## c-Si, substitutional Cd (CdSi), charge 0, spin 1, about C3v symmetry, nucleus: Si with 4 Si at 2.31 to 2.36 Å, 2.31 Å from the atom with the most spin, mean of 3 alike
DD-PBE0 on HSE06 geometries results
remark: the ground state is unsure; the isotropic part lacks core polarization
isotropic HFCC of ²⁹Si: 3.04 MHz
²⁹Si dipolar hyperfine coupling T (A∥ = a_iso + 2T): -0.71 MHz